Simulation summary

| Compound | Symmetry | Theory | Remark | Formation energy referenced to the P4/nmm phases of Bi₂OS₂ and Sb₂OS₂ [meV/atom] |
|---|---|---|---|---|
| Bi3Sb5O4S8 | Imm2 | r²SCAN+D4 | doubtful: it includes the strain energy of another functional's geometry | -15.05 |